Within r²SCAN ΔSCF on HSE06 geometries, an O atom (bonded to 2 Ga at 1.84 to 1.88 Å and 1 In at 2.07 Å; 4.5 Å from the defect's centre; 4.3 Å into the amorphous InGaZnO4 from the interface) at an O vacancy (charge +2; 6.5 Å into the amorphous InGaZnO4 from the interface) in a stack of a-HfO2/a-InGaZnO4 stack (remark: atoms' shifts narrowly missed their lab check; one small model of the interface) is found to have an EB(O 1s, with defect) − EB(O 1s, same atom without defect) of 0.49 eV.
Within r²SCAN ΔSCF, an O atom (of a hydroxyl; neighbours Ga at 1.90 Å (which has 4 O), Zn at 2.07 Å (5 O), In at 2.52 Å (5 O); H at 0.972 Å; 0.97 Å from the defect) at interstitial H (charge -1; as a hydroxyl; nearest metals Ga at 2.5 Å, Zn at 2.5 Å, Ga at 2.9 Å, Zn at 2.9 Å and Zn at 3.2 Å) in amorphous InGaZnO4 of low density (4.75 g/cm³) (remark: a learned potential made the glass; metals trap two of the electrons, and in HSE06 such forms are almost never as stable as charge +1; includes a lasting rearrangement of the glass; without the cell's charged background, about 0.2 eV higher per unit of positive charge) is found to have an O 1s core-level binding energy shift relative to the O average in the defect-free film of 1.45 eV.
An O atom (of a hydroxyl; neighbours Zn at 1.98 Å (which has 5 O), Zn at 2.05 Å (4 O), In at 2.33 Å (6 O); H at 1.002 Å; 1.0 Å from the defect) at interstitial H (charge +1; as a hydroxyl; nearest metals Zn at 2.2 Å, Zn at 2.4 Å, Zn at 2.5 Å, Ga at 2.5 Å and In at 2.7 Å) in amorphous multicomponent oxide with In, Ga and Zn cations in a mole ratio of 1:1:2 was studied in LAK ΔSCF on r²SCAN geometries (remark: a learned potential made the glass; without the cell's charged background, about 0.2 eV higher per unit of positive charge), where its O 1s core-level binding energy shift relative to the O average in the defect-free film equals 1.50 eV.
An O atom (bonded to 2 Si at 1.63 to 1.65 Å with an angle of 129°; 1.6 Å from the defect's centre; 0.4 Å into the amorphous SiO2 from the interface) at a regular Si-Si bond with added 2 H (charge 0; 0.6 Å into the Si from the interface) in a stack of Si(001)–SiO2 interface model 3 was studied in PBEsol ΔSCF on HSE06 geometries (remark: atoms' shifts narrowly missed their lab check; one small model of the interface; atoms move off their sites; a lower structure may be missing), where its O 1s core-level shift with respect to the mean binding energy in the interior of a-SiO2 without the defect equals -0.84 eV, its O 1s core-level shift in the initial-state approximation, relative to the average for atoms inside the amorphous SiO2 in the absence of the defect equals -0.02 eV and its screening contribution to the O 1s binding-energy shift with respect to the average inside the a-SiO2 without the defect equals -0.82 eV.